Simulation summary

crystal, symmetry, system, theory, remark, result
Hf2ZrTiSi4, Pm, -4.5% uniaxial strain along [100], PBEsol, -, N(E) within ~0.2 eV of E_F 0.243 states/eV per atom; strain-induced change in total energy 31.24 meV per atom; uniaxial stress (tension positive) -13.50 GPa
Nb2CSe2, R-3m, +2% biaxial strain in the (0001) plane, r2SCAN, "doubtful: the average over energy may be far from the value at the Fermi level itself, and can even change the other way", N(E) within ~0.2 eV of E_F 0.245 states/eV per atom